Simulation summary

Ti replacing Cu at the (211) twin in θ CuAl2 (Γ = 1/0.74 atoms/nm²) was studied in DFT-PBEsol (remark: not checked against measurements; a lower, rearranged form isn't counted), where its segregation energy at the most stable site, relative to a substitutional site in bulk CuAl2 (negative = favorable segregation) equals -0.62 eV.